Computed values

Cs4NaLi3Si2O8 [P1]
functional: TPSS
remark: doubtful: it includes the strain energy of another functional's geometry
energy of mixing ΔE_mix (reference states: Cs2Li2SiO4 and Cs2Na2SiO4, both in space group P-1): 15.91 meV atom⁻¹